Computed values

- BiSc4Te3 [I4/mmm], (100) surface: r2SCAN+rVV10 work function φ 3.3 eV